Calculated properties

[DFT (r2SCAN)] bcc-Ta ATGB Σ3 (110)/(114) (tilt axis [11̄0]) (remark: may depend on the cell's size): minimum Ta-Ta internuclear distance = 2.70 Å